First-principles data

| formula | case | functional | remark | result |
|---|---|---|---|---|
| amorphous In-Zn oxide (In:Zn = 2:1) | In atom (bonded to 5 O; 3.22 Å from the defect) at interstitial H (charge +1; as a hydroxyl; nearest metals Zn at 2.3 Å, In at 2.6 Å, In at 2.7 Å, In at 2.7 Å and In at 2.8 Å) | LAK on r²SCAN geometries | such values missed their lab check, which had only other elements; a learned potential made the glass; the structure isn't a minimum in HSE06 | quadrupole coupling C_Q of ¹¹⁵In -141 MHz |
| a-In–Ga–Zn–O with cation ratio In:Ga:Zn = 2:1:3 | In atom (bonded to 5 O; 3.75 Å from the defect) at an O vacancy (charge 0; the missing O was bonded to 1 In and 3 Zn; nearest metals In at 1.4 Å, Zn at 1.9 Å, Zn at 2.0 Å, Zn at 2.2 Å and Zn at 3.2 Å) | HSE06 on r²SCAN geometries | such values missed their lab check, which had only other elements; a learned potential made the glass; the sign means little, as η is near 1 | quadrupole coupling C_Q of ¹¹⁵In -156 MHz |
| In2O3 in the amorphous state | In atom (bonded to 5 O at 2.09 to 2.28 Å), pristine structure from quench run 7 | LAK on r²SCAN geometries | such values missed their lab check, which had only other elements; a learned potential made the glass | quadrupole coupling C_Q of ¹¹⁵In 369 MHz |
| a-InGaO (In:Ga = 2:1) | In atom (bonded to 6 O; to 5 O without the defect; 2.65 Å from the defect) at interstitial H (charge -1; as a hydroxyl; nearest metals In at 2.5 Å, Ga at 2.6 Å, In at 2.6 Å, In at 2.7 Å and In at 3.3 Å) | HSE06 on r²SCAN geometries | such values missed their lab check, which had only other elements; a learned potential made the glass; metals trap two of the electrons, and in HSE06 such forms are almost never as stable as charge +1 | quadrupole coupling C_Q of ¹¹⁵In -176 MHz |
| a-InGaO (In:Ga = 1:5) | In atom (with a share of the trapped electrons; neighbours O at 2.15, 2.20, 2.33 and 2.34 Å; nearest metal Ga at 2.62 Å; 2.82 Å from the defect) at interstitial H (charge -1; as a hydroxyl; nearest metals Ga at 2.3 Å, Ga at 2.7 Å, Ga at 2.7 Å, Ga at 2.7 Å and In at 2.8 Å) | LAK on r²SCAN geometries | such values missed their lab check, which had only other elements; a learned potential made the glass; metals trap two of the electrons, and in HSE06 such forms are almost never as stable as charge +1; includes a lasting rearrangement of the glass | quadrupole coupling C_Q of ¹¹⁵In -488 MHz; field-gradient asymmetry η 0.19 |
| amorphous In-Ga-Zn oxide (In:Ga:Zn = 1:2:1) | In atom (bonded to 6 O; 3.01 Å from the defect) at interstitial H (charge +1; as a hydroxyl; nearest metals Ga at 2.5 Å, Ga at 2.5 Å, Zn at 2.9 Å, In at 3.0 Å and In at 4.0 Å) | HSE06 on r²SCAN geometries | such values missed their lab check, which had only other elements; a learned potential made the glass; includes a lasting rearrangement of the glass | quadrupole coupling C_Q of ¹¹⁵In 229 MHz |
| amorphous In-Ga-Zn oxide (In:Ga:Zn = 3:2:1) | In atom (bonded to 5 O; 3.50 Å from the defect) at an O vacancy (charge 0; the missing O was bonded to 3 In; nearest metals In at 1.9 Å, In at 1.9 Å, In at 2.5 Å, In at 3.0 Å and Ga at 3.4 Å) | HSE06 on r²SCAN geometries | such values missed their lab check, which had only other elements; a learned potential made the glass | quadrupole coupling C_Q of ¹¹⁵In 119 MHz |
| a-InGaZnO4 obtained at a quenching rate of 3 K ps⁻¹ | In atom (bonded to 5 O; 3.72 Å from the defect) at an O vacancy (charge 0; the missing O was bonded to 1 In, 1 Ga and 1 Zn; nearest metals Zn at 1.5 Å, In at 1.6 Å, Ga at 2.6 Å, Ga at 3.3 Å and In at 3.7 Å) | HSE06 on r²SCAN geometries | such values missed their lab check, which had only other elements; a learned potential made the glass | quadrupole coupling C_Q of ¹¹⁵In 102 MHz |
| a-In–Ga–Zn–O with cation ratio In:Ga:Zn = 5:1:6 | In atom (bonded to 5 O; 3.58 Å from the defect) at interstitial H (charge -1; as a hydroxyl; nearest metals Zn at 2.5 Å, Zn at 2.6 Å, Ga at 2.6 Å, Zn at 2.7 Å and Zn at 3.0 Å) | HSE06 on r²SCAN geometries | such values missed their lab check, which had only other elements; a learned potential made the glass; it may ionize in a larger cell; metals trap two of the electrons, and in HSE06 such forms are almost never as stable as charge +1; includes a lasting rearrangement of the glass | quadrupole coupling C_Q of ¹¹⁵In 182 MHz |
| a-In–Ga–Zn–O with cation ratio In:Ga:Zn = 10:1:1 | In atom (bonded to 4 O; to 5 O without the defect; 2.69 Å from the defect) at an O vacancy holding one H (charge +1; as H on metal; the missing O was bonded to 2 In and 1 Ga; nearest metals Ga at 2.0 Å, In at 2.3 Å, In at 2.7 Å, Zn at 3.7 Å and Ga at 3.8 Å) | LAK on r²SCAN geometries | such values missed their lab check, which had only other elements; a learned potential made the glass | quadrupole coupling C_Q of ¹¹⁵In -300 MHz |
| a-InGaO (In:Ga = 1:1) | In atom (bonded to 5 O at 2.06 to 2.29 Å), pristine structure from quench run 8 | r²SCAN with semicore states | such values missed their lab check, which had only other elements; a learned potential made the glass | quadrupole coupling C_Q of ¹¹⁵In -163 MHz |
| a-In–Ga–Zn–O with cation ratio In:Ga:Zn = 2:1:2 | In atom (bonded to 6 O; 3.45 Å from the defect) at an O vacancy with one H 2.9 Å away (charge -1; as H on metal; the missing O was bonded to 2 Ga and 1 Zn; the metals nearest to the vacant site are In at 2.1 Å, In at 2.1 Å, Zn at 2.2 Å, Zn at 3.3 Å and Ga at 3.4 Å) | HSE06 on r²SCAN geometries | such values missed their lab check, which had only other elements; a learned potential made the glass; it may ionize in a larger cell; metals trap two of the electrons, and in HSE06 such forms are almost never as stable as charge +1; includes a lasting rearrangement of the glass | quadrupole coupling C_Q of ¹¹⁵In 71 MHz |
| a-In–Ga–Zn–O with cation ratio In:Ga:Zn = 4:1:1 | In atom (bonded to 6 O at 2.03 to 2.39 Å), pristine structure from quench run 6 | r²SCAN with semicore states | such values missed their lab check, which had only other elements; a learned potential made the glass | quadrupole coupling C_Q of ¹¹⁵In -384 MHz |
| a-In–Ga–Zn–O with cation ratio In:Ga:Zn = 2:1:1 | In atom (bonded to 6 O at 2.11 to 2.43 Å), pristine structure from quench run 8 | r²SCAN with semicore states | such values missed their lab check, which had only other elements; a learned potential made the glass | quadrupole coupling C_Q of ¹¹⁵In -281 MHz |
| a-In–Ga–Zn–O with cation ratio In:Ga:Zn = 2:3:1 | In atom (bonded to 6 O at 2.08 to 2.40 Å), pristine structure from quench run 7 | LAK on r²SCAN geometries | such values missed their lab check, which had only other elements; a learned potential made the glass | quadrupole coupling C_Q of ¹¹⁵In 188 MHz |
| a-InZnO (In:Zn = 1:5) | In atom (bonded to 5 O at 2.06 to 2.37 Å), pristine structure from quench run 4 | r²SCAN with semicore states | such values missed their lab check, which had only other elements; a learned potential made the glass | quadrupole coupling C_Q of ¹¹⁵In -275 MHz |
| a-In–Ga–Zn–O with cation ratio In:Ga:Zn = 3:1:1 | In atom (neighbours O at 2.10, 2.21, 2.23, 2.35 and 2.40 Å; H at 1.81 Å; nearest metal Zn at 2.95 Å; 1.81 Å from the defect) at an O vacancy with one H 2.2 Å away (charge -1; as H on metal; the missing O was bonded to 2 In and 1 Zn; the metals nearest to the vacant site are In at 1.6 Å, Zn at 1.7 Å, In at 2.4 Å, Ga at 3.3 Å and In at 3.5 Å) | r²SCAN | such values missed their lab check, which had only other elements; a learned potential made the glass; it may ionize in a larger cell; metals trap two of the electrons, and in HSE06 such forms are almost never as stable as charge +1 | quadrupole coupling C_Q of ¹¹⁵In -346 MHz; field-gradient asymmetry η 0.45 |
| a-InGaO (In:Ga = 3:1) | In atom (bonded to 5 O; 3.49 Å from the defect) at interstitial H (charge -1; as H on metal; nearest metals Ga at 1.6 Å, In at 2.3 Å, In at 3.0 Å, Ga at 3.4 Å and In at 3.5 Å) | LAK on r²SCAN geometries | such values missed their lab check, which had only other elements; a learned potential made the glass; usually not the lowest form at this charge; includes a lasting rearrangement of the glass | quadrupole coupling C_Q of ¹¹⁵In -248 MHz |
| amorphous In-Zn oxide (In:Zn = 5:1) | In atom (bonded to 6 O; 3.89 Å from the defect) at interstitial H (charge -1; as H on metal; nearest metals In at 1.8 Å, In at 2.2 Å, In at 2.8 Å, In at 3.0 Å and In at 3.3 Å) | HSE06 on r²SCAN geometries | such values missed their lab check, which had only other elements; a learned potential made the glass; the structure isn't a minimum in HSE06; usually not the lowest form at this charge; the sign means little, as η is near 1 | quadrupole coupling C_Q of ¹¹⁵In -224 MHz |
| a-In–Ga–Zn–O with cation ratio In:Ga:Zn = 5:1:3 | In atom (bonded to 5 O; to 6 O without the defect; 1.85 Å from the defect) at an O vacancy (charge 0; the missing O was bonded to 4 In; nearest metals In at 1.8 Å, In at 1.9 Å, In at 1.9 Å, In at 3.6 Å and In at 3.7 Å) | r²SCAN | such values missed their lab check, which had only other elements; a learned potential made the glass | quadrupole coupling C_Q of ¹¹⁵In -234 MHz; field-gradient asymmetry η 0.59 |
| a-InGaO (In:Ga = 1:2) | In atom (bonded to 6 O; to 5 O without the defect; 2.04 Å from the defect) at an O vacancy with one H 4.3 Å away (charge +1; as H on metal; the missing O was bonded to 1 In and 2 Ga; the metals nearest to the vacant site are Ga at 1.9 Å, In at 2.0 Å, Ga at 2.3 Å, In at 2.9 Å and Ga at 3.5 Å) | LAK on r²SCAN geometries | such values missed their lab check, which had only other elements; a learned potential made the glass | quadrupole coupling C_Q of ¹¹⁵In -268 MHz |
| a-InZnO (In:Zn = 1:2) | In atom (bonded to 5 O at 2.07 to 2.22 Å), pristine structure from quench run 6 | r²SCAN with semicore states | such values missed their lab check, which had only other elements; a learned potential made the glass | quadrupole coupling C_Q of ¹¹⁵In 418 MHz |
| a-InZnO (In:Zn = 1:1) | In atom (neighbours O at 2.13, 2.19, 2.20, 2.23 and 2.26 Å; H at 1.95 Å; nearest metal Zn at 3.07 Å; 1.95 Å from the defect) at an O vacancy holding one H (charge -1; as H on metal; the missing O was bonded to 3 In; nearest metals In at 2.1 Å, In at 2.2 Å, In at 2.3 Å, Zn at 3.1 Å and Zn at 3.2 Å) | HSE06 on r²SCAN geometries | such values missed their lab check, which had only other elements; a learned potential made the glass; it may ionize in a larger cell; metals trap two of the electrons, and in HSE06 such forms are almost never as stable as charge +1 | quadrupole coupling C_Q of ¹¹⁵In -136 MHz; field-gradient asymmetry η 0.64 |